Computed values

| compound | space group | functional | shear modulus G [GPa] | elastic modulus [GPa] |
|---|---|---|---|---|
| hexagonal InZr3N2 | P63/mmc | DFT (r2SCAN) | 103 | 257 |
| tetragonal HgZn11Ga2Al2S16Cl4 | P-4 | r2SCAN+rVV10 | 22 | 54 |
| monoclinic BaAsO3 | P21/c | DFT (r2SCAN) | 14 | 37 |
| Al20AsN19 | Pm | DFT (r2SCAN) | 121 | 301 |
| hexagonal Y5O4 | P63/mmc | DFT (r2SCAN) | 37 | 95 |
| Ca3Sn2As2Se2 | R-3m | r2SCAN+rVV10 | 29 | 71 |
| K8Mg8IrBi7 | P4mm | r2SCAN+rVV10 | 14 | 36 |
| CeB4 | P4/mbm | DFT-PBEsol | 176 | 404 |